Calculated properties

HSE06-D3(BJ) on r2SCAN+rVV10 geometries predicts that a bilayer of BiTeI (I-Bi-Te from the bottom) on BiTeI (Te-Bi-I from the bottom) in AbC CbA stacking (sites labeled bottom to top, uppercase for anions and lowercase for cations) (remark: not checked against measurements; sensitive to the layer spacing, which this method didn't relax) has a stacking energy with respect to AbC AcB of 118.41 meV per unit cell.
PBEsol ΔSCF on r2SCAN+rVV10 geometries predicts that a surface Rh atom (bonded to 9 Rh, and to 2 C of the adsorbate; 0.2 Å above the adsorbate-free surface's top heavy atom) beside the adsorbed product of the step Et* → CH2=CH2* + H* (earlier: Et is adsorbed alone) on bare Rh(111) surface (at a coverage of 1.01/nm²) (remark: the product may have lower forms) has a Rh 3d5/2 binding energy (referenced to the Fermi level, calibrated to one measured line) of 307.18 eV and a Rh 3d5/2 binding energy shift relative to the substrate peak of -0.04 eV.
DD-RSH-CAM gives a silver interstitial in BiSbTe₃ (space group P2/m, monoclinic) (atomically ordered alloy) (remark: a lower state may be missing; this method missed its lab check) a highest thermodynamically stable charge state of 1 e and a lowest stable charge state of 0.00 e.
LC-ωPBE-D3(BJ)/SMD//B3LYP-D4 predicts that HCl-mediated Y–O bond scission in the Y₂O₃ model cluster Y(OH)F(H₂O)-OY(OH)₂(H₂O) in water (1 M pre-complexed etchant, +3 explicit H2O, new metal-ligand bond forms first) (remark: this method missed its lab check; includes the metal's uptake of water; the metal may hold too few waters; forms with a further bridge, which can be much lower, were left out) has a complexation free energy at 25 °C (reactant complex minus separated reactants) of -137.7 kJ/mol, a G_rel of the 1st TS (forming Y–Cl bond, 25 °C, zero at separated reactants) of -115.5 kJ/mol and a G_rel of the product complex (25 °C, reference: infinitely separated reactants) of -112.4 kJ/mol.
r2SCAN+rVV10 gives a single Cr adatom on Mg(0001) a minimum adatom–Mg distance at the TS of the lowest-barrier hop of 2.79 angstrom, a z_TS − z_top(clean) for the lowest-barrier hop of 1.99 angstrom and an abs(μ_spin) on the adatom (Hirshfeld, easiest-hop saddle) of 4.86 μB.
GGA-PBEsol predicts that the band of the symmetric Si-O stretch of O bonded to two Si (mixed with the Si-C stretch of CH2 bonded to C and Si; the lower in wavenumber of 2 such; one mode per cell) at the reacting site after the step O-H* + O-Si(nPr)Cl2* → (O)2Si(nPr)Cl* + HCl (earlier: Si(nPr)Cl3 binds at O-H and loses Cl as HCl) on amorphous SiO₂ with 4.1 OH/nm² (1.5 nm² surface cell) (remark: not checked against measurements; one small patch, and a learned potential made the glass; the product may have lower forms; less sure, as it couples to atoms that were held) has an out-of-plane IR intensity per cell of 2.5 km/mol.
rev-vdW-DF2 gives the band of the symmetric Si-Cl stretch of Cl bonded to Si (mixed with the motion of the slab's own bonds; skeletal bend at Al bonded to six O; one mode per cell) at the reacting site after the step O-H* + Si(nPr)Cl3 → O-Si(nPr)Cl2* + HCl on hydroxylated α-Al₂O₃(0001) surface with 15.3 bridging OH groups per nm² (1.4 nm² surface cell) (remark: such values missed their lab check in r2SCAN+rVV10; the product may have lower forms; less sure, as it couples to atoms that were held) a harmonic frequency of 421 cm-1.
HSE06-D3//r2SCAN+rVV10 predicts that BCl₃ on 1 ML OH-capped Si(111) (one OH atop each top Si) (adsorbed as the whole molecule, 0.87 per square nanometre) (remark: not checked against measurements; an idealized termination; a bond of the surface opens) has an E_slab+ads − E_slab − E_ads,free of -1.09 eV.
optB88-vdW on rev-vdW-DF2 geometries gives an ordered monolayer of the carboxylic acid C19H38O2 (R-COOH → RCOO* + ½ H2, R = octadecyl) on clean TiN(100) surface (3.74 molecules per square nanometre, with 1 in the computational cell) (remark: not checked against measurements) a SAM formation energy per molecule vs the unfunctionalized surface and gas-phase precursor (negative if exothermic) of -4.52 eV.
r2SCAN on HSE06 geometries gives Sc on Hf's site in monoclinic HfO2 (space group P21/c) (charge +1, spin 1, about C1 symmetry, nucleus: O with 3 Hf at 2.05 to 2.20 Å, 4.03 Å from the atom with the most spin) (remark: a lower, rearranged state exists; in a test radical the isotropic part was over 25% off the all-electron value) an isotropic hyperfine interaction with the oxygen-17 nucleus of -11.6 MHz and a ¹⁷O anisotropic HFCC A_aniso (A∥ = A_iso + 2A_aniso) of -9.88 MHz.
ωB97X-D3(BJ) predicts that the gas-phase protolysis Sn(N(CH₃)₂)4 + HCOOH → Sn(N(CH₃)₂)3(HCOO) + HN(CH₃)₂ has a reaction entropy ΔS_r (298 K, 1 bar) of 14.5 J/(mol K) and a ΔZPE of reaction of 4.0 kJ/mol.
transition-state theory on PBEsol with r2SCAN+rVV10's prefactor predicts that a single Pt adatom on Cu(100) under 1.5% of biaxial compression (remark: not checked against measurements; the prefactor is assumed, and may be tenfold off) has an exchange frequency per pathway with a surface atom at 25 °C of 9.4e-05 s⁻¹, an exchange frequency per pathway with a surface atom at 100 °C of 0.19 s⁻¹, an exchange frequency per pathway with a surface atom at 250 °C of 1100 s⁻¹ and an exchange frequency per pathway with a surface atom at 400 °C of 130000 s⁻¹.
rev-vdW-DF2 predicts that a bilayer of GaSe-type Ga2SSe (Se-Ga-Ga-S from the bottom) on GaSe in AbbA CbbC stacking (site order bottom to top, uppercase = anion, coherently strained layers) (remark: not checked against measurements) has a valence band maximum with respect to the top-surface vacuum level of -5.974 eV and a CBM energy referenced to the top-surface vacuum level of -4.510 eV.
RPBE on r2SCAN geometries gives substitutional germanium on an ruthenium site in a-Ru₅₀Ti₅₀ (avg. over sites) (remark: the same calculation in r2SCAN missed its lab check; a learned potential made the glass; sites were chosen for an easy hop of the host's atom) a vacancy-hop activation energy relative to Ru self-diffusion (migration barrier difference minus binding energy) of -0.28 eV.
r2SCAN meta-GGA gives Ag diffusion along the (112̄1)[11̄00] symmetric tilt grain boundary in hcp Ru (remark: this method missed its lab check) an energy barrier for migration along [11̄00] of the pair formed by Ag on a Ru site and a Ru vacancy of 1.73 eV and an energy barrier for migration along [112̄6̄] of the pair formed by Ag on a Ru site and a Ru vacancy of 1.74 eV.
harmonic transition-state theory on rev-vdW-DF2 predicts that the reaction Co(iPr-dad)2* → Co(CH3CH(CH3)NCHCNCH(CH3)CH3)(iPr-dad)* + H* on Co/Si-terminated CoSi(100) precovered with 3.8 I per nm² (1.56 nm² cell, iPr-dad: 1,4-diisopropyl-1,4-diazabutadiene) (remark: this method missed its lab check on clean surfaces' barriers; the search may have missed a lower arrangement of the layer; may be too fast, as any rise to the separated fragments isn't counted) has a decadic logarithm of the forward rate coefficient in s⁻¹ at 200 °C of 5.5, a decadic logarithm of the forward rate coefficient in s⁻¹ at 300 °C of 6.9 and a decadic logarithm of the forward rate coefficient in s⁻¹ at 400 °C of 7.9.